Q: What does r2SCAN meta-GGA give for Cu replacing Si at the (112)[1-10] STGB in C11b MoSi$_2$ (on a Si site at a distance of 1.1 Å from the grain boundary plane, 1 solute atom per 0.82 nm² of boundary) (remark: not checked against measurements)?
A: The energy of the segregated solute minus that of the solute on a substitutional site in bulk MoSi$_2$ is -0.68 eV.